PBE run on orthorhombic LiNaO8Cl2 (#38), (100)-plane biaxial strain: -2.4% finished: calculated smallest valence-to-conduction band gap at the same k-point = 5.806 eV
PBE run on trigonal Al3P2As (#156) finished: calculated smallest valence-to-conduction band gap at the same k-point = 2.389 eV
r²SCAN+D3(BJ) run on B6N5P (P-6m2), at 4 GPa (remark: doubtful: the gap is so narrow that the bands may be crossed or inverted) finished: calculated smallest valence-to-conduction band gap at the same k-point = 0.106 eV
PBE0@PBE run on rhombohedral Ge2SiN4 (#160), +1.5% (0001) biaxial strain, out-of-plane dimension fixed finished: calculated smallest valence-to-conduction band gap at the same k-point = 3.678 eV